Computed values

Compound, System, Functional, Remark, Result
a C vacancy near the interface of SiO2 on 4H-SiC(11-20), "5.3 Å into the 4H-SiC from interface 2, at a site bonded to 4 Si", HISS, one site in one model; the same calculation in HSE06 missed its lab check, transition level above valence band of 4H-SiC (+2/+1) 1.90 eV; transition level above valence band of 4H-SiC (+1/0) 1.96 eV; transition level above valence band of 4H-SiC (0/-2) 3.22 eV
gaseous MoMe, name: methylmolybdenum, binary-encounter-Bethe (BEB) theory on Hartree-Fock orbitals with an ωB97M-V threshold, not checked against measurements; Hartree-Fock's electronic state may differ from DFT's, peak total electron-impact ionization cross section 9.44 Å²; electron energy at the peak of the ionization cross section 64 eV